- K2Al2Sb2O7 (P-3m1), at a temperature of 300 K: DFT (r2SCAN) median MFP of heat-carrying phonons 6.9 nm, median lifetime of heat-carrying phonons 2.3 ps
- Cs3KAu2H6 (P-3m1), 197Au Mössbauer spectrum: r2SCAN+rVV10 ΔEQ(Au) 10.36 mm/s, gold electric field gradient (Vzz) 97.7 ×10²¹ V/m², EFG asymmetry parameter η at the Au site 0.00
- Ti3Pt4Sb4 (titanium platinum antimonide) (I-42m): DFT (r2SCAN) hole polaron effective mass 0.72 m_0
- C10H6B2N4F4 (C2/m): r2SCAN+rVV10 average Bader charge of C 0.18 e, average Bader charge of H 0.16 e
- carborundum (SiC) (P6_3mc), n-type carriers: HSE06+SOC 600 K Seebeck coefficient when doped to 1e+18 carriers per cubic centimeter -584 uV/K, 600 K Seebeck coefficient when doped to 1e+19 carriers per cubic centimeter -386 uV/K, 600 K Seebeck coefficient when doped to 1e+20 carriers per cubic centimeter -199 uV/K, 600 K Seebeck coefficient when doped to 1e+21 carriers per cubic centimeter -62 uV/K
- Cs2Cd(SeO3)2 (R-3m), free holes: HSE06+SOC (remark: The holes are so heavy that they may hop rather than move in bands, which the calculation assumes) (S²σ/τ)_max at room temperature 23 ×10¹⁰ W/(m K² s), (S²σ/τ)_max at T = 600 K 23 ×10¹⁰ W/(m K² s), (S²σ/τ)_max at T = 900 K 21 ×10¹⁰ W/(m K² s)
- Fe3Pt4Cu2 (C2/m): r2SCAN+SOC MAE density 0.46 MJ/m³, E_MAE 0.12 meV per magnetic atom
- Sr-Ir-Al compound SrIrAl4 (Pmma): DFT (r2SCAN) iridium electric field gradient (Vzz) -7.86 ×10²¹ V/m², EFG asymmetry parameter η at the Ir site 0.72
- Y2Mo4O15 (P21/c), Nb on Mo's site, site 4e at 0.12 0.1 0.16, in the growth that favours it most: r2SCAN with HSE06 band edges defect formation energy with EF halfway between the VBM and CBM 1.62 eV
- bismuth monotelluride (BiTe) (P-3m1), free holes: r2SCAN+SOC (remark: The undoped crystal's own electrons and holes change the coefficient by 10 μV/K or more up to 10²⁰ per cm³ at 300 K, up to 10²⁰ at 600 K and up to 10²⁰ at 900 K, and the second set's often at heavier doping and lower temperature too. Those values, of which some even have their sign reversed, hang on the overlap, and on giving electrons and holes the same relaxation time. r2SCAN can close a real gap. HSE06 gives these bands no gap) 900 K Seebeck coefficient when doped to 1e+18 carriers per cubic centimeter -39 uV/K, 900 K Seebeck coefficient when doped to 1e+19 carriers per cubic centimeter -36 uV/K, 900 K Seebeck coefficient when doped to 1e+20 carriers per cubic centimeter -6 uV/K
- hcp nickel: r2SCAN+SOC MAE density -2.51 MJ/m³, E_MAE -0.17 meV per magnetic atom; vs experimental value: Ni (fcc, Fm-3m): magnetic anisotropy constant = -0.0045 MJ/m³ (300 K)
- BaSr2Bi2 (P-3m1), holes: HSE06+SOC peak τ-scaled power factor σS²/τ at room temperature under the constraint abs(S) ≥ 100 μV K⁻¹ 4.9 ×10¹⁰ W/(m K² s)
- In4Se3S (P6_3mc): DFT (r2SCAN) (remark: signs depend on the cell's orientation) d33 coefficient for second-harmonic generation 0.02 pm/V
- La3CuGeSe7 (P6_3), point defect Gd_La: r2SCAN+rVV10 with HSE06 band edges (remark: 4f levels left out) (+/0) level relative to the valence band maximum 0.01 eV, (+/0) level's depth below the conduction band minimum 2.13 eV
- melt-quenched amorphous iron-zirconium-cobalt (71 at.% Fe, 15 at.% Zr and 14 at.% Co): DFT (r2SCAN) (remark: a learned potential made the glass; the density missed its lab check) mean coordination by solid-angle shells 12.480, mean bond length by solid-angle shells 2.668 Å
- bixbyite yttrium sesquioxide, point defect Sb_Y, on the 8a site, fractional coordinates 0, 0, 0: DD-RSH-CAM (2+/0) level relative to the valence band maximum 4.31 eV, (2+/0) level's depth below the conduction band minimum 2.76 eV, (0/2−) level relative to the valence band maximum 5.61 eV, (0/2−) level's depth below the conduction band minimum 1.45 eV
- Zr-Fe-Ir compound Zr2FeIr (P4/mmm): r2SCAN+SOC MAE density -0.85 MJ/m³, E_MAE -0.36 meV per magnetic atom
- amorphous Sb15Se85: r2SCAN with HSE06's shift computed optical gap E_opt from Tauc extrapolation 1.522 eV, refractive index n at λ = 1550 nm 2.784
- PbS(110) grown on BeSe(110): r2SCAN+rVV10 with HSE06 band edges (remark: this method missed its lab check) conduction-band edge of PbS above that of BeSe -2.44 eV
- Mg2V2O7 (P-1), holes: HSE06+SOC (remark: The holes are so heavy that they may hop rather than move in bands, which the calculation assumes) 600 K Seebeck coefficient when doped to 1e+18 carriers per cubic centimeter 808 uV/K, 600 K Seebeck coefficient when doped to 1e+19 carriers per cubic centimeter 610 uV/K, 600 K Seebeck coefficient when doped to 1e+20 carriers per cubic centimeter 412 uV/K, 600 K Seebeck coefficient when doped to 1e+21 carriers per cubic centimeter 218 uV/K
- Ir-Mn-Al compound Ir2MnAl (P4/mmm): DFT (r2SCAN) iridium electric field gradient (Vzz) 7.18 ×10²¹ V/m², EFG asymmetry parameter η at the Ir site 0.67, absolute value of eQV_zz/h at the iridium nucleus 142 MHz, highest Ir NQR frequency 76.0 MHz
- barium gadolinium tantalum oxide (Ba2GdTaO6) (C2/m): r2SCAN+SOC MAE density 0.0070 MJ/m³, E_MAE 0.0067 meV per magnetic atom
- BaNdGaO4 (P212121), Nd on Ba's site, in the growth that favours it most: r2SCAN with HSE06 band edges (remark: further charges may be stable) defect formation energy with EF halfway between the VBM and CBM 0.16 eV
- AuSi (gold silicide) (C2/m): DFT (r2SCAN) gold electric field gradient (Vzz) 34.4 ×10²¹ V/m², EFG asymmetry parameter η at the Au site 0.72, absolute value of eQV_zz/h at the gold nucleus 455 MHz, highest Au NQR frequency 246 MHz